acetone adsorbed on a free monolayer of MoS2, intact molecule, surface coverage 0.72 nm^-2 by RPBE-D3//r2SCAN+rVV10 (remark: not checked against measurements) → adsorbate binding energy Eb (more negative = stronger binding) -0.35 eV